Simulation summary

| Crystal | Space group | Case | Method | Remark | Lowest stable defect charge state [e] |
|---|---|---|---|---|---|
| YAl3N4 | Cm | Ru on Al's site, an ordered alloy, on the 2a site with 4 N neighbours at a mean 1.95 Å | r²SCAN with HSE06 band edges | a charge may not be stable | -2 |
| ferroelectric LiNbO3 | R3c | Zn_{Nb} center | r²SCAN with HSE06 band edges | - | -3 |
| 2H-Se2W | - | Cr_{i} center | DD-RSH-CAM | a lower state may be missing; this method missed its lab check | 0.00 |
| B-O5Ta2 | - | Si_{O} center, Wyckoff position 4e, coordinated by 2 Ta at 1.91 Å on average | DD-RSH-CAM | - | -2 |
| bixbyite O3Sc2 | - | Al_{Sc} center, Wyckoff 8a site, 6-fold coordinated by O, mean neighbour distance 2.12 Å | HSE06 | - | 0.00 |
| α-As2Se3 | - | Sn_{Se} center, Wyckoff position 4e, coordinated by 2 As at 2.41 Å on average | r²SCAN+rVV10 with HSE06 band edges | a charge may not be stable | -2 |
| α-GeTe | - | Cl_{i} center | DD-RSH-CAM | a lower state may be missing; the guest may have taken a host atom's site; this method missed its lab check | -1 |
| β-Ga2O3 | - | Fe_{Ga} center, 4i site, CN = 6 (O), mean d = 2.00 Å | DD-RSH-CAM | a further charge may be stable; this method missed its lab check | -1 |